Calculated properties

Calculations on Ta5W in P4/mmm with EAM (force field) yield a V/N of 18 A^3/atom.
Calculations on Co4Nb4Si3Ge in P-43m with OFR2 yield a direction-averaged hole mass mh (harmonic mean) of 0.566 m_e and an energy of mixing ΔE_mix (reference states: NbCoGe and NbCoSi, both in space group F-43m) of 0.281 meV/atom.
Calculations on Ta3HfC2As2 in P3m1 with PBEsol (remark: without LO-TO splitting) yield a highest Γ-point phonon frequency of 634 cm⁻¹.
Calculations on the (100) facet of CrP2 in C2/m (10.6 Å film) with r2SCAN yield an electronic DOS in a window of about ±0.2 eV centered on the Fermi energy of 0.383 states/eV per atom.
With SevenNet-0+D3(BJ) (machine-learned potential), we obtain for YHBrI in P-3m1 a frequency of the lowest Γ-point optical mode (negative values denote imaginary frequencies) of 13.58 cm⁻¹.
With r2SCAN, we obtain for a (100)-cut slab of CrTa4 (about 7 Å thick ({210} on the underlying cubic axes), with V for the outermost Ta) (remark: doubtful) a net magnetic moment μ of 0.8 μ_B/atom.
With HSE06+D3(BJ), we obtain for a neutral Se vacancy (site 4 of 4) in Hf3PtSe8 in P-3m1 (36-atom cell) a calculated maximum gap around the Fermi energy of 0.358 eV and a calculated HOMO-LUMO gap of 0.000 eV.
With HSE06, we obtain for the (110) surface of TiPdZn2 in F-43m (8.6 Å film) an electronic DOS in a window of about ±0.2 eV centered on the Fermi energy of 0.333 states/eV per atom.